Computed values

| formula | symmetry | system | method | result |
|---|---|---|---|---|
| IrTl2LiCl6 | P-3m1 | Mössbauer hyperfine parameters of 193Ir | r2SCAN+rVV10 | electric quadrupole splitting at the iridium nucleus 0.18 mm/s; zz component of the Ir electric-field-gradient tensor in its principal axis system 1.18 ×10²¹ V/m²; Ir quadrupolar asymmetry parameter η_Q 0.00 |
| IrMn4Mo | F-43m | Mössbauer hyperfine parameters of 193Ir | DFT-r2SCAN | electric quadrupole splitting at the iridium nucleus -0.17 mm/s; zz component of the Ir electric-field-gradient tensor in its principal axis system -1.10 ×10²¹ V/m²; Ir quadrupolar asymmetry parameter η_Q 0.00 |
| Sn4AuSb2 | C2/m | Mössbauer hyperfine parameters of 197Au | r2SCAN+rVV10 | electric quadrupole splitting at the gold nucleus -1.20 mm/s; zz component of the Au electric-field-gradient tensor in its principal axis system -10.9 ×10²¹ V/m²; Au quadrupolar asymmetry parameter η_Q 0.47 |
| Zn4AuZr | P6/mmm | Mössbauer hyperfine parameters of 197Au | DFT-r2SCAN | electric quadrupole splitting at the gold nucleus -2.25 mm/s; zz component of the Au electric-field-gradient tensor in its principal axis system -21.2 ×10²¹ V/m²; Au quadrupolar asymmetry parameter η_Q 0.00 |